Relaxed structures from a DFT study of Si on C's site at the Si core of the basal 30° Shockley partial in SiC (P63mc)

They can include metastable forms and reference structures, such as a clean host or a free molecule. Learned potentials proposed many of the starting structures, and made any amorphous part.

The defect in the perfect supercell (C447Si449, charge +1, net moment 1 μB), relaxed in r2SCAN:
896
Lattice="18.6574 -20.1532 -1.5388 18.6574 20.1532 1.5388 0 0 12.3107" pbc="T T T"
C 17.739 -15.672 0.04
Si 15.964 -15.075 0.016
Si 21.347 -15.079 0.012
C 15.979 -13.201 0.005
C 21.331 -13.204 0.006
Si 14.203 -12.579 0.004
Si 19.55 -12.582 0.004
Si 24.882 -12.59 -0.001
C 14.21 -10.69 0.002
C 19.546 -10.692 0.001
C 24.878 -10.698 0
Si 10.658 -10.075 0.002
Si 15.989 -10.068 0.002
Si 21.326 -10.068 0.001
Si 26.656 -10.075 -0.001
C 10.661 -8.187 0.001
C 15.991 -8.183 0.001
C 21.323 -8.183 0
C 26.654 -8.188 0
Si 7.109 -7.561 0
Si 12.437 -7.554 0.001
Si 17.768 -7.551 0.001
Si 23.101 -7.553 0
Si 28.431 -7.558 0
C 7.111 -5.666 -0.001
C 12.439 -5.661 0
C 17.769 -5.659 0
C 23.1 -5.66 0
C 28.429 -5.664 0.001
Si 5.335 -5.047 -0.002
Si 10.662 -5.039 0
Si 15.992 -5.036 0
Si 21.323 -5.036 0
Si 26.652 -5.039 0.001
Si 31.981 -5.047 0.001
C 5.335 -3.155 -0.003
C 10.663 -3.15 -0.001
C 26.652 -3.15 0.001
C 31.981 -3.156 0.002
C 15.992 -3.149 0
C 21.322 -3.149 0
Si 3.559 -2.535 -0.003
Si 8.888 -2.521 -0.002
Si 14.216 -2.518 -0.001
Si 19.545 -2.518 0
Si 24.874 -2.519 0.001
Si 30.202 -2.523 0.002
C 35.487 -0.701 0.004
C 3.559 -0.632 -0.004
C 8.888 -0.625 -0.003
C 14.216 -0.625 -0.001
C 19.545 -0.624 0
C 24.874 -0.625 0.001
C 30.202 -0.626 0.003
Si 15.993 -0.001 -0.001
Si 21.321 -0.001 0
Si 26.648 -0.002 0.002
Si 31.976 -0.005 0.004
Si 17.613 -17.531 0.208
Si 20.438 -17.618 1.538
C 20.433 -15.724 1.532
C 13.32 -13.221 1.543
C 18.66 -13.203 1.548
C 23.993 -13.221 1.539
Si 16.877 -12.58 1.545
Si 22.22 -12.58 1.544
C 11.547 -10.698 1.541
C 16.88 -10.691 1.542
C 22.214 -10.691 1.541
Si 13.322 -10.07 1.542
Si 18.658 -10.067 1.541
Si 23.992 -10.07 1.539
C 7.996 -8.19 1.539
C 13.325 -8.184 1.54
C 18.657 -8.182 1.54
C 23.989 -8.184 1.539
C 29.318 -8.19 1.539
Si 9.773 -7.557 1.539
Si 15.102 -7.552 1.54
Si 20.435 -7.551 1.539
Si 25.766 -7.555 1.539
C 9.774 -5.663 1.539
C 15.104 -5.66 1.539
C 20.434 -5.659 1.539
C 25.765 -5.662 1.539
C 31.094 -5.667 1.54
Si 7.998 -5.041 1.538
Si 13.327 -5.037 1.539
Si 18.657 -5.035 1.539
Si 23.988 -5.037 1.539
Si 29.317 -5.042 1.54
C 7.999 -3.152 1.537
C 29.316 -3.152 1.54
C 13.328 -3.15 1.538
C 18.657 -3.148 1.539
C 23.987 -3.149 1.539
Si 6.224 -2.524 1.537
Si 11.552 -2.519 1.538
Si 16.881 -2.518 1.539
Si 22.21 -2.518 1.539
Si 27.538 -2.521 1.54
Si 32.863 -2.53 1.543
C 6.224 -0.626 1.535
C 11.552 -0.625 1.537
C 16.881 -0.624 1.538
C 22.21 -0.624 1.539
C 27.537 -0.626 1.541
C 32.861 -0.631 1.546
Si 2.676 -0.015 1.535
Si 8.003 -0.002 1.536
Si 13.33 -0.001 1.537
Si 18.657 -0.001 1.539
Si 23.985 -0.001 1.54
Si 29.311 -0.003 1.542
Si 34.635 -0.015 1.549
C 8.006 1.888 1.537
C 13.33 1.887 1.537
C 18.657 1.887 1.539
C 23.985 1.887 1.54
C 29.308 1.887 1.543
Si 9.783 2.519 1.537
Si 15.107 2.518 1.538
Si 20.433 2.518 1.539
Si 25.759 2.518 1.541
Si 31.078 2.52 1.547
C 4.456 4.419 1.54
C 9.778 4.413 1.537
C 15.105 4.412 1.538
C 20.434 4.412 1.539
C 25.762 4.413 1.541
C 31.089 4.416 1.545
Si 8.005 5.04 1.537
Si 13.33 5.036 1.538
Si 18.657 5.035 1.539
Si 23.985 5.036 1.54
Si 29.31 5.04 1.543
C 7.999 6.928 1.537
C 13.328 6.924 1.538
C 18.657 6.923 1.539
C 23.987 6.924 1.54
C 29.315 6.928 1.542
Si 11.552 7.556 1.538
Si 16.881 7.552 1.538
Si 22.21 7.553 1.539
Si 27.537 7.558 1.541
C 16.88 9.447 1.538
C 22.211 9.448 1.539
C 11.55 9.45 1.538
C 27.54 9.452 1.54
Si 13.327 10.071 1.538
Si 18.657 10.067 1.538
Si 23.988 10.07 1.539
C 13.325 11.96 1.539
C 18.657 11.955 1.538
C 23.99 11.958 1.539
Si 15.102 12.585 1.539
Si 20.435 12.583 1.538
C 15.101 14.48 1.539
C 20.436 14.478 1.537
Si 18.657 15.092 1.538
C 18.657 16.988 1.537
Si 16.847 17.573 1.541
Si 18.653 19.845 1.531
C 18.657 -18.267 1.593
C 15.088 -15.734 1.55
Si 18.66 -15.078 1.561
C 0.912 -0.696 1.577
C 2.716 1.887 1.563
C 34.567 1.887 1.584
Si 4.492 2.524 1.551
Si 17.759 -17.628 3.112
C 17.765 -15.734 3.087
Si 15.984 -15.107 3.085
Si 21.329 -15.106 3.076
C 15.99 -13.221 3.082
C 21.326 -13.219 3.078
Si 14.21 -12.589 3.081
Si 19.552 -12.578 3.083
Si 24.883 -12.59 3.077
C 14.214 -10.697 3.079
C 19.549 -10.689 3.081
C 24.879 -10.698 3.077
Si 10.658 -10.075 3.079
Si 15.99 -10.069 3.08
Si 21.326 -10.066 3.079
Si 26.656 -10.075 3.077
C 10.661 -8.188 3.078
C 15.991 -8.184 3.079
C 21.324 -8.181 3.078
C 26.654 -8.187 3.077
Si 7.108 -7.561 3.078
Si 12.437 -7.554 3.079
Si 17.768 -7.551 3.078
Si 23.101 -7.552 3.078
Si 28.43 -7.558 3.078
C 7.11 -5.665 3.077
C 12.439 -5.661 3.078
C 17.769 -5.659 3.078
C 23.1 -5.66 3.078
C 28.429 -5.664 3.078
Si 5.334 -5.046 3.077
Si 10.662 -5.039 3.077
Si 15.992 -5.036 3.078
Si 21.323 -5.035 3.078
Si 26.652 -5.039 3.078
Si 31.98 -5.046 3.08
C 5.335 -3.155 3.076
C 10.663 -3.151 3.076
C 26.651 -3.151 3.079
C 31.978 -3.155 3.082
C 15.992 -3.149 3.078
C 21.322 -3.148 3.078
Si 3.56 -2.529 3.077
Si 8.888 -2.521 3.076
Si 14.216 -2.518 3.077
Si 19.545 -2.517 3.078
Si 24.874 -2.519 3.078
Si 30.2 -2.524 3.081
C 3.561 -0.629 3.076
C 8.888 -0.626 3.075
C 14.217 -0.625 3.076
C 19.545 -0.624 3.078
C 24.873 -0.625 3.079
C 30.198 -0.628 3.082
C 35.534 -0.632 3.08
Si 5.342 -0.006 3.076
Si 10.666 -0.002 3.076
Si 15.994 -0.001 3.077
Si 21.321 -0.001 3.078
Si 26.648 -0.002 3.08
Si 31.969 -0.005 3.085
C 5.354 1.885 3.086
C 10.667 1.887 3.076
C 15.994 1.887 3.077
C 21.321 1.887 3.078
C 26.647 1.887 3.08
C 31.945 1.885 3.098
Si 7.128 2.521 3.079
Si 12.444 2.518 3.076
Si 17.77 2.518 3.077
Si 23.096 2.518 3.079
Si 28.419 2.519 3.082
Si 33.699 2.522 3.111
C 7.116 4.415 3.077
C 12.442 4.412 3.076
C 17.77 4.412 3.078
C 23.098 4.412 3.079
C 28.425 4.414 3.082
Si 5.343 5.045 3.08
Si 10.667 5.038 3.076
Si 15.994 5.035 3.077
Si 21.321 5.035 3.078
Si 26.648 5.037 3.08
Si 31.968 5.046 3.086
C 10.664 6.926 3.076
C 15.993 6.923 3.077
C 21.322 6.923 3.078
C 26.651 6.926 3.08
Si 8.889 7.559 3.076
Si 14.216 7.554 3.077
Si 19.545 7.552 3.078
Si 24.874 7.555 3.079
Si 30.2 7.562 3.081
C 14.215 9.448 3.077
C 19.546 9.447 3.078
C 24.876 9.449 3.078
C 8.886 9.453 3.077
Si 10.663 10.075 3.077
Si 15.992 10.068 3.078
Si 21.323 10.069 3.078
Si 26.652 10.075 3.079
C 15.991 11.957 3.078
C 21.324 11.957 3.078
Si 12.438 12.591 3.078
Si 17.768 12.582 3.078
Si 23.103 12.586 3.077
C 17.767 14.477 3.078
C 23.106 14.48 3.076
Si 15.986 15.091 3.084
Si 21.33 15.092 3.077
C 15.981 16.976 3.089
C 21.336 16.978 3.077
Si 19.561 17.575 3.102
C 18.664 -18.271 4.62
Si 20.443 -17.631 4.611
C 15.097 -15.737 4.623
C 20.437 -15.735 4.614
Si 18.663 -15.102 4.617
C 13.324 -13.224 4.62
C 18.66 -13.218 4.619
C 23.993 -13.223 4.614
Si 16.88 -12.586 4.619
Si 22.218 -12.587 4.615
C 11.548 -10.699 4.618
C 16.881 -10.695 4.618
C 22.214 -10.695 4.616
Si 13.324 -10.073 4.618
Si 18.658 -10.066 4.618
Si 23.992 -10.071 4.616
C 7.996 -8.19 4.617
C 13.326 -8.186 4.617
C 18.657 -8.181 4.617
C 23.989 -8.185 4.616
C 29.318 -8.19 4.617
Si 9.773 -7.557 4.617
Si 15.102 -7.553 4.617
Si 20.434 -7.55 4.617
Si 25.766 -7.555 4.616
C 9.774 -5.663 4.616
C 15.104 -5.66 4.617
C 20.434 -5.658 4.617
C 25.764 -5.662 4.617
C 31.093 -5.666 4.618
Si 7.998 -5.041 4.616
Si 13.327 -5.037 4.617
Si 18.657 -5.035 4.617
Si 23.988 -5.037 4.617
Si 29.316 -5.042 4.618
C 7.999 -3.152 4.615
C 29.315 -3.152 4.619
C 13.328 -3.15 4.616
C 18.657 -3.148 4.617
C 23.987 -3.149 4.617
Si 6.224 -2.524 4.615
Si 11.552 -2.52 4.615
Si 16.881 -2.518 4.616
Si 22.21 -2.518 4.617
Si 27.537 -2.521 4.618
Si 32.868 -2.525 4.619
C 0.889 -0.631 4.617
C 6.225 -0.628 4.614
C 11.553 -0.625 4.614
C 16.881 -0.624 4.616
C 22.209 -0.624 4.617
C 27.536 -0.626 4.619
C 32.867 -0.627 4.62
Si 2.668 -0.004 4.612
Si 8.004 -0.003 4.614
Si 13.33 -0.001 4.615
Si 18.657 -0.001 4.616
Si 23.984 -0.001 4.617
Si 29.309 -0.003 4.621
Si 34.642 -0.005 4.621
C 2.67 1.89 4.61
C 8.008 1.886 4.616
C 13.331 1.887 4.614
C 18.657 1.887 4.616
C 23.984 1.887 4.618
C 29.301 1.887 4.625
C 34.638 1.89 4.627
Si 4.452 2.521 4.614
Si 9.784 2.519 4.615
Si 15.107 2.518 4.615
Si 20.433 2.518 4.617
Si 25.758 2.518 4.619
Si 31.068 2.52 4.63
C 4.446 4.416 4.613
C 9.779 4.413 4.615
C 15.106 4.412 4.616
C 20.434 4.412 4.617
C 25.762 4.413 4.619
C 31.086 4.416 4.624
Si 8.005 5.04 4.615
Si 13.33 5.036 4.615
Si 18.657 5.035 4.617
Si 23.984 5.036 4.618
Si 29.308 5.041 4.622
C 8 6.928 4.615
C 13.328 6.924 4.615
C 18.657 6.923 4.616
C 23.986 6.924 4.618
C 29.314 6.928 4.62
Si 11.553 7.556 4.615
Si 16.881 7.552 4.616
Si 22.21 7.553 4.617
Si 27.537 7.558 4.619
C 16.88 9.447 4.616
C 22.211 9.448 4.617
C 11.55 9.45 4.616
C 27.54 9.452 4.618
Si 13.327 10.071 4.616
Si 18.657 10.068 4.617
Si 23.988 10.071 4.617
C 13.325 11.96 4.617
C 18.657 11.957 4.617
C 23.989 11.96 4.617
Si 15.101 12.585 4.619
Si 20.435 12.585 4.617
C 15.099 14.478 4.621
C 20.435 14.48 4.616
Si 18.654 15.091 4.621
C 18.651 16.977 4.627
Si 16.877 17.617 4.619
Si 18.652 20.137 4.621
Si 17.763 -17.627 6.122
Si 21.333 -15.105 6.149
C 5.339 1.887 6.149
C 17.769 -15.735 6.154
Si 15.986 -15.106 6.157
C 15.991 -13.222 6.159
C 21.327 -13.219 6.153
Si 14.211 -12.589 6.158
Si 19.553 -12.578 6.152
Si 24.884 -12.59 6.152
C 14.214 -10.697 6.157
C 19.549 -10.69 6.155
C 24.879 -10.697 6.154
Si 10.659 -10.075 6.156
Si 15.99 -10.069 6.156
Si 21.326 -10.066 6.154
Si 26.656 -10.075 6.154
C 10.661 -8.188 6.156
C 15.992 -8.184 6.156
C 21.324 -8.181 6.155
C 26.654 -8.187 6.155
Si 7.108 -7.56 6.155
Si 12.437 -7.555 6.156
Si 17.768 -7.551 6.156
Si 23.101 -7.552 6.155
Si 28.43 -7.558 6.155
C 7.109 -5.665 6.154
C 12.439 -5.662 6.155
C 17.769 -5.659 6.156
C 23.1 -5.66 6.156
C 28.429 -5.664 6.156
Si 5.332 -5.044 6.154
Si 10.663 -5.039 6.155
Si 15.992 -5.036 6.156
Si 21.323 -5.035 6.156
Si 26.652 -5.039 6.156
Si 31.981 -5.044 6.156
C 5.333 -3.154 6.153
C 10.664 -3.151 6.154
C 26.651 -3.151 6.157
C 31.981 -3.153 6.157
C 15.993 -3.149 6.155
C 21.322 -3.148 6.156
Si 3.557 -2.525 6.152
Si 8.889 -2.522 6.153
Si 14.216 -2.518 6.155
Si 19.545 -2.518 6.156
Si 24.873 -2.519 6.156
Si 30.202 -2.522 6.157
C 3.557 -0.626 6.151
C 8.89 -0.627 6.152
C 14.217 -0.625 6.154
C 19.545 -0.624 6.155
C 24.872 -0.625 6.157
C 30.202 -0.626 6.158
C 35.536 -0.628 6.157
Si 5.338 -0.004 6.151
Si 10.668 -0.002 6.153
Si 15.994 -0.001 6.155
Si 21.321 -0.001 6.156
Si 26.647 -0.002 6.157
Si 31.976 -0.004 6.159
C 10.671 1.887 6.152
C 15.994 1.887 6.154
C 21.321 1.887 6.156
C 26.644 1.887 6.159
C 31.972 1.888 6.162
Si 7.119 2.52 6.151
Si 12.446 2.518 6.153
Si 17.77 2.518 6.155
Si 23.096 2.518 6.157
Si 28.414 2.519 6.16
Si 33.744 2.522 6.16
C 7.113 4.415 6.152
C 12.443 4.413 6.154
C 17.77 4.412 6.155
C 23.098 4.412 6.157
C 28.423 4.414 6.16
Si 5.339 5.042 6.152
Si 10.668 5.038 6.153
Si 15.994 5.035 6.155
Si 21.321 5.035 6.156
Si 26.646 5.038 6.158
Si 31.974 5.043 6.16
C 10.665 6.926 6.154
C 15.993 6.923 6.155
C 21.322 6.923 6.156
C 26.65 6.926 6.157
Si 8.89 7.559 6.154
Si 14.216 7.554 6.155
Si 19.546 7.552 6.155
Si 24.873 7.556 6.157
Si 30.202 7.561 6.158
C 14.215 9.448 6.155
C 19.546 9.447 6.155
C 24.876 9.45 6.156
C 8.886 9.453 6.154
Si 10.663 10.075 6.155
Si 15.992 10.068 6.155
Si 21.323 10.069 6.155
Si 26.652 10.075 6.156
C 15.991 11.956 6.156
C 21.324 11.959 6.155
Si 12.437 12.591 6.156
Si 17.767 12.583 6.157
Si 23.1 12.59 6.155
C 17.765 14.477 6.158
C 23.101 14.486 6.154
Si 15.989 15.103 6.157
Si 21.324 15.105 6.154
C 15.989 16.997 6.158
C 21.324 16.997 6.153
Si 19.547 17.621 6.157
C 18.67 -18.271 7.654
Si 20.457 -17.618 7.68
C 15.093 -15.736 7.696
C 20.44 -15.725 7.694
Si 18.671 -15.077 7.674
C 13.323 -13.222 7.697
C 18.662 -13.205 7.69
C 23.994 -13.221 7.69
Si 16.878 -12.581 7.694
Si 22.221 -12.578 7.687
C 11.548 -10.699 7.695
C 16.88 -10.693 7.695
C 22.215 -10.69 7.691
Si 13.323 -10.071 7.695
Si 18.658 -10.068 7.695
Si 23.993 -10.07 7.692
C 7.996 -8.19 7.694
C 13.326 -8.185 7.694
C 18.657 -8.183 7.695
C 23.989 -8.184 7.694
C 29.318 -8.19 7.694
Si 9.773 -7.557 7.694
Si 15.103 -7.553 7.695
Si 20.435 -7.551 7.694
Si 25.766 -7.555 7.694
C 9.774 -5.663 7.693
C 15.104 -5.66 7.694
C 20.434 -5.659 7.694
C 25.765 -5.662 7.695
C 31.093 -5.666 7.694
Si 7.998 -5.042 7.693
Si 13.327 -5.037 7.694
Si 18.657 -5.035 7.694
Si 23.988 -5.037 7.695
Si 29.316 -5.042 7.695
C 8 -3.152 7.692
C 29.315 -3.152 7.695
C 13.328 -3.15 7.694
C 18.657 -3.148 7.694
C 23.987 -3.149 7.695
Si 6.225 -2.524 7.69
Si 11.552 -2.519 7.693
Si 16.881 -2.518 7.694
Si 22.21 -2.518 7.695
Si 27.538 -2.521 7.695
Si 32.868 -2.526 7.695
C 0.891 -0.632 7.691
C 6.227 -0.628 7.687
C 11.553 -0.625 7.692
C 16.881 -0.624 7.694
C 22.209 -0.624 7.695
C 27.537 -0.626 7.696
C 32.869 -0.627 7.697
Si 2.671 -0.006 7.69
Si 8.005 -0.003 7.689
Si 13.33 -0.001 7.693
Si 18.657 -0.001 7.694
Si 23.984 -0.001 7.695
Si 29.31 -0.003 7.696
Si 34.644 -0.008 7.695
C 2.675 1.889 7.686
C 8.012 1.887 7.684
C 13.331 1.887 7.693
C 18.657 1.887 7.694
C 23.983 1.887 7.696
C 29.306 1.887 7.697
C 34.644 1.888 7.699
Si 4.458 2.52 7.685
Si 9.786 2.519 7.689
Si 15.107 2.518 7.693
Si 20.433 2.518 7.695
Si 25.757 2.519 7.697
Si 31.075 2.521 7.693
C 4.449 4.416 7.69
C 9.779 4.414 7.691
C 15.106 4.412 7.694
C 20.434 4.412 7.695
C 25.761 4.413 7.697
C 31.088 4.415 7.698
Si 8.006 5.04 7.689
Si 13.33 5.036 7.693
Si 18.657 5.034 7.694
Si 23.984 5.036 7.696
Si 29.309 5.04 7.698
C 8.001 6.928 7.691
C 13.328 6.924 7.693
C 18.657 6.923 7.694
C 23.986 6.924 7.695
C 29.315 6.927 7.697
Si 11.553 7.556 7.693
Si 16.881 7.552 7.694
Si 22.21 7.553 7.694
Si 27.537 7.558 7.696
C 16.881 9.446 7.694
C 22.211 9.448 7.694
C 11.55 9.451 7.694
C 27.541 9.452 7.695
Si 13.327 10.072 7.694
Si 18.658 10.068 7.694
Si 23.987 10.072 7.694
C 13.326 11.961 7.694
C 18.658 11.956 7.694
C 23.989 11.961 7.694
Si 15.102 12.588 7.694
Si 20.434 12.587 7.693
C 15.1 14.484 7.694
C 20.434 14.484 7.693
Si 18.656 15.102 7.693
C 18.656 16.995 7.693
Si 16.878 17.625 7.695
Si 18.658 20.142 7.694
Si 17.635 -17.522 9.004
C 17.748 -15.683 9.201
Si 15.963 -15.079 9.236
Si 21.351 -15.074 9.216
C 15.984 -13.206 9.236
C 21.333 -13.201 9.224
Si 14.204 -12.581 9.237
Si 19.551 -12.581 9.234
Si 24.883 -12.59 9.23
C 14.212 -10.692 9.235
C 19.547 -10.692 9.235
C 24.878 -10.697 9.232
Si 10.658 -10.075 9.234
Si 15.99 -10.069 9.235
Si 21.326 -10.068 9.232
Si 26.656 -10.075 9.232
C 10.661 -8.188 9.233
C 15.992 -8.184 9.234
C 21.323 -8.183 9.233
C 26.654 -8.188 9.233
Si 7.109 -7.561 9.232
Si 12.437 -7.554 9.233
Si 17.769 -7.551 9.234
Si 23.101 -7.553 9.233
Si 28.43 -7.558 9.233
C 7.11 -5.666 9.232
C 12.439 -5.661 9.233
C 17.769 -5.659 9.233
C 23.099 -5.66 9.233
C 28.429 -5.664 9.234
Si 5.335 -5.046 9.231
Si 10.662 -5.039 9.232
Si 15.992 -5.036 9.233
Si 21.323 -5.036 9.233
Si 26.652 -5.039 9.234
Si 31.981 -5.046 9.232
C 5.336 -3.155 9.229
C 10.663 -3.151 9.232
C 26.651 -3.15 9.234
C 31.979 -3.155 9.232
C 15.993 -3.149 9.233
C 21.322 -3.149 9.233
Si 3.562 -2.53 9.227
Si 8.888 -2.521 9.231
Si 14.216 -2.518 9.232
Si 19.545 -2.518 9.233
Si 24.874 -2.519 9.234
Si 30.201 -2.524 9.234
C 3.565 -0.631 9.225
C 8.889 -0.626 9.229
C 14.217 -0.625 9.232
C 19.545 -0.624 9.233
C 24.873 -0.625 9.234
C 30.2 -0.627 9.235
C 35.537 -0.634 9.235
Si 5.345 -0.005 9.224
Si 10.666 -0.001 9.23
Si 15.993 -0.001 9.232
Si 21.321 -0.001 9.234
Si 26.648 -0.001 9.235
Si 31.973 -0.008 9.234
C 5.367 1.885 9.209
C 10.668 1.887 9.23
C 15.994 1.887 9.232
C 21.321 1.887 9.234
C 26.647 1.887 9.236
C 31.959 1.884 9.233
Si 7.134 2.52 9.22
Si 12.444 2.518 9.231
Si 17.77 2.518 9.233
Si 23.096 2.518 9.235
Si 28.42 2.519 9.237
Si 33.715 2.525 9.213
C 7.118 4.415 9.227
C 12.442 4.412 9.232
C 17.77 4.412 9.233
C 23.098 4.412 9.235
C 28.425 4.414 9.237
Si 5.346 5.046 9.224
Si 10.667 5.038 9.231
Si 15.993 5.035 9.232
Si 21.321 5.035 9.234
Si 26.647 5.038 9.236
Si 31.969 5.045 9.236
C 10.664 6.926 9.232
C 15.993 6.923 9.232
C 21.322 6.923 9.233
C 26.651 6.926 9.235
Si 8.889 7.559 9.231
Si 14.216 7.554 9.232
Si 19.546 7.552 9.233
Si 24.874 7.555 9.234
Si 30.2 7.561 9.235
C 14.215 9.448 9.232
C 19.546 9.447 9.233
C 24.876 9.45 9.233
C 8.886 9.453 9.232
Si 10.663 10.075 9.232
Si 15.992 10.068 9.232
Si 21.323 10.069 9.232
Si 26.652 10.075 9.233
C 15.991 11.956 9.232
C 21.324 11.958 9.232
Si 12.437 12.591 9.233
Si 17.767 12.583 9.231
Si 23.1 12.59 9.232
C 17.765 14.477 9.229
C 23.101 14.486 9.232
Si 15.989 15.103 9.232
Si 21.324 15.105 9.231
C 15.989 16.996 9.232
C 21.325 16.996 9.23
Si 19.548 17.62 9.229
Si 20.697 -17.528 10.739
C 0.916 -0.701 10.731
C 2.745 1.887 10.723
Si 4.504 2.522 10.737
Si 18.672 -18.305 10.797
C 15.1 -15.725 10.779
C 20.484 -15.672 10.765
Si 18.663 -15.113 10.783
C 13.321 -13.22 10.775
C 18.658 -13.226 10.774
C 23.992 -13.222 10.77
Si 16.877 -12.582 10.777
Si 22.22 -12.58 10.771
C 11.547 -10.698 10.773
C 16.881 -10.693 10.774
C 22.214 -10.691 10.772
Si 13.321 -10.068 10.774
Si 18.658 -10.066 10.773
Si 23.992 -10.071 10.771
C 7.997 -8.19 10.772
C 13.325 -8.183 10.773
C 18.657 -8.182 10.773
C 23.989 -8.185 10.772
C 29.318 -8.19 10.772
Si 9.773 -7.557 10.772
Si 15.102 -7.552 10.773
Si 20.435 -7.551 10.772
Si 25.766 -7.555 10.772
C 9.774 -5.663 10.771
C 15.104 -5.66 10.772
C 20.434 -5.659 10.772
C 25.765 -5.662 10.772
C 31.094 -5.667 10.772
Si 7.998 -5.041 10.771
Si 13.327 -5.037 10.772
Si 18.657 -5.035 10.772
Si 23.988 -5.037 10.772
Si 29.317 -5.042 10.773
C 7.999 -3.152 10.77
C 29.316 -3.152 10.773
C 13.328 -3.15 10.771
C 18.657 -3.149 10.772
C 23.987 -3.149 10.773
Si 6.224 -2.524 10.769
Si 11.552 -2.519 10.771
Si 16.881 -2.518 10.772
Si 22.21 -2.518 10.772
Si 27.538 -2.521 10.773
Si 32.864 -2.531 10.771
C 6.225 -0.626 10.767
C 11.552 -0.625 10.77
C 16.881 -0.624 10.771
C 22.21 -0.624 10.772
C 27.538 -0.626 10.774
C 32.865 -0.63 10.772
Si 2.682 -0.015 10.764
Si 8.004 -0.002 10.768
Si 13.33 -0.001 10.77
Si 18.657 -0.001 10.772
Si 23.985 -0.001 10.773
Si 29.312 -0.003 10.774
Si 34.641 -0.025 10.771
C 8.007 1.888 10.766
C 13.33 1.887 10.77
C 18.657 1.887 10.772
C 23.985 1.887 10.773
C 29.309 1.887 10.775
C 34.602 1.883 10.763
Si 9.784 2.519 10.769
Si 15.107 2.518 10.771
Si 20.433 2.518 10.772
Si 25.759 2.518 10.774
Si 31.079 2.521 10.778
C 4.459 4.419 10.762
C 9.779 4.414 10.77
C 15.105 4.412 10.771
C 20.434 4.412 10.772
C 25.762 4.413 10.774
C 31.09 4.416 10.777
Si 8.005 5.04 10.768
Si 13.33 5.036 10.771
Si 18.657 5.035 10.772
Si 23.985 5.036 10.773
Si 29.31 5.04 10.776
C 8 6.928 10.77
C 13.328 6.924 10.771
C 18.657 6.923 10.772
C 23.987 6.924 10.773
C 29.315 6.928 10.774
Si 11.552 7.556 10.771
Si 16.881 7.552 10.771
Si 22.21 7.553 10.772
Si 27.537 7.558 10.773
C 11.55 9.45 10.771
C 16.88 9.447 10.771
C 22.211 9.448 10.771
C 27.54 9.452 10.772
Si 13.326 10.071 10.771
Si 18.658 10.068 10.771
Si 23.988 10.071 10.771
C 13.325 11.96 10.771
C 18.657 11.956 10.77
C 23.99 11.96 10.77
Si 15.101 12.585 10.77
Si 20.435 12.584 10.77
C 15.099 14.478 10.768
C 20.435 14.479 10.769
Si 18.655 15.09 10.765
C 18.653 16.975 10.76
Si 16.879 17.614 10.771
Si 18.658 20.128 10.767
Si 5.341 -0.004 12.306
Si 10.666 -0.001 12.308
C 5.348 1.89 12.304
C 10.667 1.887 12.308
C 15.993 1.887 12.31
C 21.321 1.887 12.311
C 26.647 1.887 12.313
C 31.971 1.889 12.316
Si 7.127 2.52 12.307
Si 12.444 2.518 12.309
Si 17.77 2.518 12.31
Si 23.096 2.518 12.312
Si 28.42 2.519 12.314
Si 33.735 2.535 12.325
C 7.116 4.415 12.308
C 12.441 4.412 12.309
C 17.77 4.412 12.311
C 23.098 4.412 12.312
C 28.426 4.414 12.314
Si 5.344 5.045 12.307
Si 10.667 5.038 12.309
Si 15.993 5.035 12.31
Si 21.321 5.035 12.311
Si 26.648 5.037 12.313
Si 31.971 5.046 12.317
C 10.663 6.926 12.309
C 15.992 6.923 12.31
C 21.322 6.923 12.311
C 26.651 6.926 12.312
Si 8.889 7.559 12.309
Si 14.216 7.554 12.31
Si 19.546 7.552 12.31
Si 24.874 7.555 12.311
Si 30.199 7.562 12.313
C 14.215 9.448 12.31
C 19.546 9.447 12.31
C 24.876 9.449 12.311
C 8.885 9.453 12.31
Si 10.662 10.075 12.31
Si 15.992 10.068 12.31
Si 21.323 10.069 12.31
Si 26.652 10.075 12.311
C 15.991 11.957 12.31
C 21.324 11.957 12.31
Si 12.438 12.591 12.31
Si 17.768 12.582 12.31
Si 23.103 12.586 12.31
C 17.767 14.477 12.309
C 23.106 14.479 12.309
Si 15.986 15.091 12.305
Si 21.331 15.091 12.308
C 15.982 16.976 12.301
C 21.338 16.976 12.306
Si 19.564 17.573 12.283
